DFT results

rhombohedral Li7 O6 Ta1 (R3), Pt-for-Li substitution (PtLi) (site 1 of 3), 1/28 substitution | DFT (PBEsol) | ΔE_sub 6.25 eV
hexagonal Pd3 Pt1 (P-6m2), Cu-for-Pt substitution (CuPt), 1/9 substitution | DFT (r2SCAN) | ΔE_sub -0.15 eV
rhombohedral Al5 Mo1 (R-3c), Cd-for-Mo substitution (CdMo), 1/8 substitution | PET-MAD-S 1.6 (machine-learned potential) | ΔE_sub 3.17 eV
orthorhombic Ga3 Mg1 Sn4 Sr2 (C222), Sb-for-Sn substitution (SbSn) (site 1 of 3), 1/12 substitution | DFT (r2SCAN) | ΔE_sub -0.03 eV
tetragonal copper aluminum ditelluride (CuAlTe2) (I-42d), Ti-for-Cu substitution (TiCu), 1/8 substitution | PET-OMat-S (machine-learned potential) | ΔE_sub 1.12 eV
trirutile nickel tantalate, Rh-for-Ni substitution (RhNi), 1/4 substitution | DFT (PBEsol) | ΔE_sub 0.81 eV
trigonal Al2 N2 Ta1 Ti3 (P3m1), S-for-N substitution (SN) (next to 3 Ta and 3 Ti), 1/8 substitution | MACE-MPA-0 (machine-learned potential) | ΔE_sub 2.76 eV
orthorhombic Ir1 Si1 Ta1 (Pnma), Zr-for-Ta substitution (ZrTa), 1/8 substitution | DFT-LDA (remark: doubtful: it includes the strain energy of another functional's geometry) | ΔE_sub -0.97 eV
triclinic Al3 As4 Ga4 Sb3 (P1), Ge-for-As substitution (GeAs) (site 3 of 4), 1/8 substitution | DFT (r2SCAN) | ΔE_sub 1.33 eV
LiNbO2 (P63/mmc), Cd substituting for Nb, 1 in 8 | DFT (PBEsol) | ΔE_sub 6.03 eV
monoclinic Ge4 Mo1 Ti1 (C2/m), Sc-for-Ti substitution (ScTi), 1/6 substitution | optB88-vdW (remark: doubtful: it includes the strain energy of another functional's geometry) | ΔE_sub -0.12 eV
orthorhombic Ca2 Pd1 Rh1 Sn4 (Amm2), Ag-for-Rh substitution (AgRh), 1/4 substitution | MACE-MPA-0 (machine-learned potential) | ΔE_sub 1.25 eV
CdBi2 (I4122), In substituting for Cd, 1 in 8 | r2SCAN+SOC (remark: doubtful: it includes the strain energy of another functional's geometry) | ΔE_sub -0.03 eV
monoclinic Bi2 O5 Sr2 (P21/m), Ge-for-Bi substitution (GeBi) (site 2 of 2), 1/8 substitution | optPBE-vdW (remark: doubtful: it includes the strain energy of another functional's geometry) | ΔE_sub -0.42 eV
Ru4RhAl5 (P4/mmm), Au substituting for Ru (site 1 of 2), 1 in 16 | DFT (r2SCAN) | ΔE_sub 0.06 eV
tetragonal Ge2 Hf1 Ta2 (P4/mbm), Sb-for-Ge substitution (SbGe), 1/12 substitution | DFT (r2SCAN) | ΔE_sub 1.78 eV
rhombohedral Sc8 Se1 Si3 Te4 (R-3m), W-for-Sc substitution (WSc) (next to 3 Si and 3 Te), 1/16 substitution | PET-OMat-S (machine-learned potential) | ΔE_sub 3.16 eV
hexagonal In3 Zn2 (P63/mmc), Cd-for-In substitution (CdIn) (10-fold site), 1/18 substitution | DFT (PBEsol) | ΔE_sub 0.13 eV
orthorhombic Ga3 Ir4 Ni1 Y2 (C222), Zn-for-Ga substitution (ZnGa) (4-fold site), 1/9 substitution | DFT (PBEsol) | ΔE_sub 0.74 eV
Sc6IrTe2 (P31m), Pb substituting for Ir, 1 in 6 | DFT (r2SCAN) | ΔE_sub 1.44 eV
orthorhombic Bi1 Cu2 K4 Sb1 (Amm2), Si-for-Sb substitution (SiSb), 1/4 substitution | hybrid DFT (HSE06) (remark: doubtful: it includes the strain energy of another functional's geometry) | ΔE_sub 2.33 eV
hexagonal Pb3 Zr5 (P63/mcm), Sc-for-Zr substitution (ScZr) (8-fold site), 1/20 substitution | r2SCAN+SOC (remark: doubtful: it includes the strain energy of another functional's geometry) | ΔE_sub -0.20 eV
orthorhombic Ca1 Li1 Sb1 (Pnma), Mg-for-Li substitution (MgLi), 1/8 substitution | vdW-DF (remark: doubtful: it includes the strain energy of another functional's geometry) | ΔE_sub 1.27 eV
chalcopyrite silver gallium telluride, Hg-for-Ga substitution (HgGa), 1/8 substitution | DFT (r2SCAN) | ΔE_sub 1.15 eV